Computed values

## La replacing Hf in the TiN(001)/m-HfO2(010)/TiN(001) stack with 3.7 additional O per square nanometre, 2.8 Å from the outermost electrode plane at interface 1, site bonded to 6 O, 9.4×10¹³ cm⁻²
LAK results
remark: one site in one model
electrons donated by the defect to the electrode (Bader): -0.27
Bader charge of the La atom: 2.17 e

## amorphous In-Ga-Zn-O (In:Ga:Zn = 2:1:3), O atom (bonded to 1 In, 1 Ga and 2 Zn; 3.95 Å from the defect) at interstitial H (charge +1; as a hydroxyl; nearest metals Zn at 2.5 Å, Zn at 2.5 Å, In at 2.7 Å, Zn at 2.7 Å and In at 3.0 Å)
DFT (r2SCAN) results
remark: not checked against measurements; a learned potential made the glass; without the cell's charged background, about 0.2 eV higher per unit of positive charge; with the core hole its sign may differ
initial-state ΔBE(O 1s) vs. the O mean in the defect-free film: 0.62 eV
initial-state oxygen 1s core-electron binding energy minus that of the same atom without the defect: -0.01 eV

## reaction Ti(C6H6)2(g) + Si2Cl6(g) + 3 H2(g) → TiSi2(s) + 2 C6H6(g) + 6 HCl(g)
rev-vdW-DF2 results
remark: this method missed its lab check, putting depositions too far uphill
ZPE-uncorrected reaction energy (electronic energies only): 2.78 eV
reaction Gibbs energy at 200 °C with all gaseous species at partial pressures of 1 bar: 0.69 eV
reaction Gibbs energy at 300 °C with all gaseous species at partial pressures of 1 bar: 0.26 eV
reaction Gibbs energy at 400 °C with all gaseous species at partial pressures of 1 bar: -0.17 eV

## gas-phase reaction GeH2 → GeH + H
a collision-limit estimate on PBE0-D3(BJ) results
remark: not checked against measurements
common logarithm of an upper bound on the high-pressure-limit rate constant in s⁻¹ at 200 °C: -14.8
common logarithm of an upper bound on the high-pressure-limit rate constant in s⁻¹ at 300 °C: -9.4
common logarithm of an upper bound on the high-pressure-limit rate constant in s⁻¹ at 400 °C: -5.6

## AlCl2I adsorbed on the Al-terminated Al3Ta(110) surface
r2SCAN+rVV10//rev-vdW-DF2 results
remark: the same calculation in rev-vdW-DF2 missed its lab check on binding energies
free energy of adsorption with harmonic vibrational contributions at 200 °C and 10 Pa: -1.20 eV
free energy of adsorption with harmonic vibrational contributions at 300 °C and 10 Pa: -0.93 eV
free energy of adsorption with harmonic vibrational contributions at 400 °C and 10 Pa: -0.66 eV

## a-Si3N4 with 4.3 NH2/nm² and 4.3 NH/nm², reaction N-H* + Hf(NMe2)4 → N-Hf(NMe2)3* + HNMe2 (Hf(NMe2)4 = tetrakis(dimethylamido)hafnium) at a full inhibitor layer of pivalic acid (bound by tBuCOOH + NH2* → C5H9O2* + NH3; 3.4 per nm²), less one molecule per cell,, in-plane cell area 1.16 nm², pressure of the gas 10 Pa
transition-state theory on rev-vdW-DF2//r2SCAN+rVV10 results
remark: not checked against measurements; its edge-sharing tetrahedra may be unusually reactive; one patch of a glass that a learned potential made; the slab has a lower form; with estimated vibrations
Arrhenius activation energy at 250 °C, relative to the adsorbed state: 2.70 eV
log10(k/s⁻¹) from the adsorbed state at 250 °C: -17.4
log10(k_−1/s⁻¹) for the reverse step at 250 °C: 10.4
log10 of the fraction of impinging molecules that react at 250 °C: -30.7

## gaseous RuO(OH), name: hydroxooxoruthenium
ωB97X-D3(BJ) results
remark: a ground state's spin is unsure
zero-point energy correction: 0.426 eV

## one Ti atom on free-standing pristine monolayer 1H-TaS2
RPBE on rev-vdW-DF2 geometries results
remark: the same calculation in r2SCAN+rVV10 missed its lab check
Eb at the lowest-energy site, relative to the free atom (positive = bound): 5.79 eV
energy of the transition state for crossing the sheet, with the free atom as zero: -2.15 eV